Calculated properties

(112̄0) KYF₄ surface (space group R3̄m, no. 166), slab thickness = 8.1 Å | DFT-PBEsol | ionization energy: 7.65 eV
ZnGa₂S₄, ultrathin sheet | HSEsol | ionization energy: 5.87 eV
(001) PbSeO₃ surface (space group P2₁/m, no. 11), slab thickness = 19.2 Å | HSE06@PBE | ionization energy: 6.60 eV
CdI2-type PtO₂, ultrathin sheet, 4L | PBE0@PBE | ionization energy: 8.50 eV
(112̄0) ordered In₀.₄Al₀.₆Sb surface (space group R3m, no. 160), slab thickness = 4.5 Å | DFT (LDA) | ionization energy: 5.19 eV
PbS, (001)-oriented film, thickness ≈ 12 Å, Sn substituted for the outermost Pb | rev-vdW-DF2 | ionization energy: 4.71 eV
AlGa5As6 (space group Cm), (010) surface, 12.2 Å film | DFT-PBE | ionization energy: 5.00 eV
InN, (112̄0)-oriented film, thickness ≈ 7 Å, Ga substituted for the outermost In | DFT-PBEsol | ionization energy: 5.73 eV